α-cristobalite SiO2(101) with 4.9 OCH3 per nm², Cl atom (in AlCl2; bonded to Al; one of 2 alike) of reacted AlCl3 (split into AlCl2 (on O) and CH3Cl (with CH3 from the slab, with no bond to the surface)), coverage 0.61 per nm² | r2SCAN+rVV10 (remark: other products may be lower) | r(Cl-Al): 2.11 Å | vertical position with respect to the top non-H surface atom prior to adsorption: 0.7 Å